Relaxed structures from a DFT study of these cases:
- MoCl5 adsorbed on a full inhibitor layer of aniline (bound by aniline → aniline*; 1.3 per nm²) on bare Ir(111)
- the reaction MoCl5 → MoCl4* + Cl* at a full inhibitor layer of aniline (bound by aniline → aniline*; 1.3 per nm²) on bare Ir(111)
- MoCl5 adsorbed on a full inhibitor layer of aniline (bound by aniline → aniline*; 1.3 per nm²), less one molecule per cell, on bare Ir(111)
- the reaction MoCl5 → MoCl4* + Cl* at a full inhibitor layer of aniline (bound by aniline → aniline*; 1.3 per nm²), less one molecule per cell, on bare Ir(111)

They can include metastable forms and reference structures, such as a clean host or a free molecule. Learned potentials proposed many of the starting structures, and made any amorphous part.

A slab (C6Cl5H7Ir100MoN, net moment 1 μB), relaxed in r2SCAN+rVV10 with the first 50 atoms held:
120
Lattice="13.5546 0 0 -6.7773 11.7386 0 0 0 25" pbc="T T F"
Ir 0 1.565 6
Ir 2.711 1.565 6
Ir 5.422 1.565 6
Ir 8.133 1.565 6
Ir 10.844 1.565 6
Ir -1.355 3.913 6
Ir 1.356 3.913 6
Ir 4.066 3.913 6
Ir 6.777 3.913 6
Ir 9.488 3.913 6
Ir -2.711 6.261 6
Ir 0 6.261 6
Ir 2.711 6.261 6
Ir 5.422 6.261 6
Ir 8.133 6.261 6
Ir -4.066 8.608 6
Ir -1.355 8.608 6
Ir 1.356 8.608 6
Ir 4.066 8.608 6
Ir 6.777 8.608 6
Ir -5.422 10.956 6
Ir -2.711 10.956 6
Ir 0 10.956 6
Ir 2.711 10.956 6
Ir 5.422 10.956 6
Ir 1.355 0.783 8.213
Ir 4.066 0.783 8.213
Ir 6.777 0.783 8.213
Ir 9.488 0.783 8.213
Ir 12.199 0.783 8.213
Ir 0 3.13 8.213
Ir 2.711 3.13 8.213
Ir 5.422 3.13 8.213
Ir 8.133 3.13 8.213
Ir 10.844 3.13 8.213
Ir -1.356 5.478 8.213
Ir 1.355 5.478 8.213
Ir 4.066 5.478 8.213
Ir 6.777 5.478 8.213
Ir 9.488 5.478 8.213
Ir -2.711 7.826 8.213
Ir 0 7.826 8.213
Ir 2.711 7.826 8.213
Ir 5.422 7.826 8.213
Ir 8.133 7.826 8.213
Ir -4.066 10.174 8.213
Ir -1.355 10.174 8.213
Ir 1.355 10.174 8.213
Ir 4.066 10.174 8.213
Ir 6.777 10.174 8.213
Ir 2.698 0.001 10.42
Ir 5.413 0.016 10.391
Ir 8.127 0.004 10.381
Ir -1.33 2.329 10.431
Ir 6.758 2.345 10.393
Ir 9.491 2.343 10.388
Ir 1.365 2.351 10.401
Ir 4.06 2.354 10.416
Ir -2.698 4.686 10.381
Ir 0.016 4.684 10.4
Ir 2.722 4.687 10.392
Ir 5.416 4.699 10.426
Ir 8.128 4.687 10.381
Ir -1.35 7.038 10.378
Ir 1.365 7.042 10.385
Ir 4.08 7.044 10.426
Ir 6.771 7.043 10.381
Ir 9.488 7.038 10.374
Ir -2.713 9.397 10.379
Ir -0.002 9.397 10.382
Ir 2.721 9.394 10.394
Ir 5.408 9.398 10.437
Ir 8.127 9.393 10.379
Ir 4.073 11.731 10.398
Ir 6.779 11.733 10.463
Ir 6.833 3.907 12.542
Ir 2.671 6.294 12.534
Ir 8.17 6.256 12.542
Ir -4.046 8.567 12.539
Ir 1.31 8.614 12.544
Ir -2.682 10.901 12.54
Ir 2.666 10.977 12.539
Ir 2.711 1.517 12.631
Ir -0.012 1.585 12.645
Ir 8.123 1.558 12.564
Ir 10.81 1.594 12.556
Ir -1.362 3.931 12.562
Ir 9.504 3.915 12.559
Ir 1.362 3.96 12.625
Ir -2.698 6.251 12.554
Ir -0.008 6.266 12.556
Ir 5.47 6.251 12.616
Ir -1.352 8.596 12.554
Ir 6.804 8.584 12.573
Ir -5.385 10.888 12.614
Ir -0.002 10.969 12.561
Ir 5.407 1.548 12.726
Ir 4.114 3.961 12.681
Ir 4.015 8.604 12.709
Ir 5.389 10.985 12.726
C 2.01 2.15 14.633
C 2.028 3.617 14.647
C 3.188 1.336 14.721
N 0.673 1.605 14.728
C 4.552 1.928 14.726
C 3.38 4.192 14.733
C 4.563 3.397 14.756
Mo 5.77 9.096 14.807
Cl 5.954 6.556 14.962
Cl 3.442 8.526 15.05
Cl -5.479 10.241 14.986
H 3.092 0.32 15.087
H 0.654 0.653 15.101
H 5.473 3.869 15.112
H 3.456 5.215 15.089
Cl 5.011 11.374 15.089
H 0.06 2.202 15.278
H 1.29 4.082 15.305
H 5.257 1.443 15.401
Cl 6.113 8.895 17.12
